Simulation summary

clean Cu(111) surface, surface Cu atom (bonded to 9 Cu, and to Cl of the adsorbate; level with the adsorbate-free surface's top heavy atom; one of 6 alike) beside the adsorbed product of the step MoOCl4 → MoOCl3* + Cl*, coverage 1.14 per nm² / r2SCAN on r2SCAN+rVV10 geometries (remark: may be in another magnetic state; the product may have lower forms) / ground-state Bader charge of Cu 0.13 e / Bader charge of Cu with the core hole (hole charge included) 0.63 e / range of initial-state Cu 2p3/2 core-level shifts among like atoms (max − min) 0.28 eV